Crystal; Symmetry; Case; Method; Remark; Result
Li2Hf6Os5Cu2Sb6; C2; (310) facet; r2SCAN; may be polar; surface energy 1.55 J/m²
Li12WMo5O24; P1; -; HSE06; -; "computed least direct gap 6.20 eV; density 3.29 g/cm³"
monoclinic Sr2CdWO6; -; -; r2SCAN; -; formation energy -2.63 eV per atom
Hf3TiGe7TcF32; Cm; -; r2SCAN+rVV10; the magnetic order is undecided; largest atomic moment 3.60 μB
Ti6C5Sb; P63/mmc; -; r2SCAN; -; "shear modulus 141 GPa; Young's modulus 346 GPa"
L21 Co2TiSn; -; (110) facet; RPBE; on (110), nearest to Co; energy of NH3's fragments side by side in RPBE -1.39 eV
W3S14; P3; (0001) surface, against: water; HSE06, as a correction to r2SCAN+rVV10; -; "ionisation energy by HSE06 6.04 eV; electron affinity by HSE06 3.46 eV"
Na2Th2In2N; P-3m1; -; r2SCAN+rVV10; -; volume 27.0 Å³ per atom
Cs8Pb7SnO12; P1; (01-1) facet; DD-RSH-CAM, as a correction to r2SCAN; about 0.4 eV more on a face of like energy; "ionisation energy by DD-RSH-CAM at the most stable face 4.39 eV; electron affinity by DD-RSH-CAM 0.14 eV"
Mn9Cu2Al5; P4mm; -; r2SCAN; -; "density 5.89 g/cm³; cohesive energy 3.63 eV/atom; states at Fermi level 0.467 per eV per atom"
Th2HfC2Se2; I4/mmm; -; r2SCAN; -; "density 9.69 g/cm³; cohesive energy 6.72 eV/atom; states at Fermi level 0.103 per eV per atom"
RhIrP; F-43m; slab: large; r2SCAN; +0.71 eV and +0.90 eV on other faces; adsorption energy of H less that of S by r2SCAN 1.72 eV
Hf8ON2; C2/m; (100) facet; r2SCAN; -; surface energy 2.12 J/m²
stannite Cu2CdSnS4; I-42m; -; r2SCAN+rVV10; -; "shear modulus 25 GPa; Young's modulus 67 GPa"
TiPdPtAl7; I4mm; interstitial He; r2SCAN; -; change of the cell's net moment with one He atom added 0.00 μB
CsPt3In4Ga; P6/mmm; -; r2SCAN+rVV10; -; formation energy -0.42 eV per atom